La,Y-codoped polar orthorhombic (Pca2_1) HfO$_{2}$ with La on 3.12% and Y on 3.12% of the cation sites and compensating vacancies on 1.56% of the O sites (fully relaxed Hf$_{30}$LaYO$_{63}$ supercell, one special quasi-random structure) was studied in LDA (remark: not checked against measurements), where its Hill bulk modulus equals 222 GPa and its Hill shear modulus equals 111 GPa.

the tetragonal (P42/nmc) phase of ZrO$_{2}$ with cation-site V on 6.25% of cation sites and anion-site N on 3.12% of anion sites (fully relaxed Zr$_{30}$V$_{2}$O$_{62}$N$_{2}$ supercell, one special quasi-random structure) was studied in r²SCAN+rVV10 (remark: not checked against measurements), where its Hill bulk modulus equals 196 GPa and its Hill shear modulus equals 59 GPa.

monoclinic (P21/c) HfO$_{2}$ with S on 6.25% of the anion sites (fully relaxed Hf$_{32}$O$_{60}$S$_{4}$ supercell) was studied in r²SCAN+rVV10 (remark: not checked against measurements), where its Hill bulk modulus equals 191 GPa and its Hill shear modulus equals 99 GPa.

Within r²SCAN+rVV10, the tetragonal (P42/nmc) phase of HfO$_{2}$ with cation-site La on 6.25% of cation sites and anion-site H on 3.12% of anion sites (fully relaxed Hf$_{30}$La$_{2}$O$_{62}$H$_{2}$ supercell, one special quasi-random structure) (remark: not checked against measurements; the tetragonal cell is distorted, and is tetragonal only on average) is found to have a Hill bulk modulus of 180 GPa and a Hill shear modulus of 47 GPa.